First-principles data

[RPBE//rev-vdW-DF2] Ru(PF2)2(PF3)* → Ru(PF2)2* + PF3* on Ru(0001) (remark: this method puts whole depositions too far uphill; a ligand is bound by another atom than usual): ΔE_rxn (species adsorbed separately) = -0.09 eV
[r2SCAN+rVV10//rev-vdW-DF2] reaction CH2CHCHCH2* + O* → CH2CHCCH2* + OH* on the Rh(211) surface (remark: not checked against measurements; the slab's lower magnetic state isn't used): ΔE_rxn (species adsorbed separately) = 0.32 eV
[RPBE//rev-vdW-DF2] reaction Ir(C2H4)2(acac)* → Ir(C2H4)(acac)* + C2H4* on Ir(211), acac: acetylacetonate (remark: this method puts whole depositions too far uphill): ΔE_rxn (species adsorbed separately) = -2.54 eV
[optB88-vdW//rev-vdW-DF2] the reaction CH3NCH* → CH3N* + CH* on Al-terminated θ-CuAl2(001) (remark: not checked against measurements): ΔE_rxn (species adsorbed separately) = -1.28 eV
[optB88-vdW//r2SCAN+rVV10] monoclinic ZrO2(-111), hydroxylated (4.5 bridging OH per nm²), reaction MoCl5 → MoCl4* + Cl*, 1.33 nm² cell (remark: not checked against measurements; other bonds change too): adsorbed-product state energy with respect to the isolated reactants = -3.31 eV
[RPBE//rev-vdW-DF2] TiI3(ads) → TiI2(ads) + I(ads) on TiSi(210) (Si termination, b < c < a setting) (remark: this method puts whole depositions too far uphill): ΔE_rxn (species adsorbed separately) = 0.46 eV
[RPBE//rev-vdW-DF2] reaction Sc(MeCp)2* + H* → Sc(MeCp)* + MeCpH* on Al/Sc-terminated Al3Sc(111), MeCpH: 1-methylcyclopentadiene (remark: this method puts whole depositions too far uphill): ΔE_rxn (species adsorbed separately) = 0.48 eV
[RPBE//rev-vdW-DF2] decomposition of chemisorbed or physisorbed AlHF to surface-bound AlH and F on Al/Ni-terminated NiAl(110) (remark: this method puts whole depositions too far uphill): ΔE_rxn (species adsorbed separately) = 0.84 eV
[rev-vdW-DF2//r2SCAN+rVV10] non-crystalline Si3N4 with 4.3 surface NH2 and 4.3 surface NH per square nanometer, reaction Mo(CO)6 → Mo(CO)5* + CO at a full inhibitor layer of butanoic acid (bound by nPrCOOH + NH2* → C4H7O2* + NH3; 4.3 per nm²), less one molecule per cell,, 1.16 nm² cell (remark: not checked against measurements; its edge-sharing tetrahedra may be unusually reactive; one patch of a glass that a learned potential made; the separated products may be too high; the slab has a lower form): reaction energy between isolated reactants and isolated products = 1.11 eV
[r2SCAN+rVV10] amorphous Ta2O5 with 4.7 OH per nm², carrying the product of O-H* + Ru(EtCp)2 → O-Ru(EtCp)* + EtCpH, reaction Ru(EtCp)* + H2 → RuH* + EtCpH, 1.27 nm² cell (remark: not checked against measurements; a structure isn't fully relaxed; one patch of a glass that a learned potential made; other bonds change too; the slab has a lower form): reaction energy between isolated reactants and isolated products = 4.24 eV, energy of desorption of the volatile product = 4.06 eV
[rev-vdW-DF2] elementary step C2H4* → CH2CH* + H* on Si-terminated MoSi2(10-11) (hexagonal phase) (remark: not checked against measurements): ΔE_rxn (species adsorbed separately) = 0.12 eV
[rev-vdW-DF2//r2SCAN+rVV10] bare W(110), reaction MoCl5 → MoCl4* + Cl* at a full inhibitor layer of 1-hexyne (bound by BuCCH → C6H9* + ½ H2; 5.4 per nm²), less one molecule per cell,, 1.48 nm² cell (remark: not checked against measurements; other bonds change too; the inhibitors move aside, over an unknown barrier): adsorbed-product state energy with respect to the isolated reactants = -0.93 eV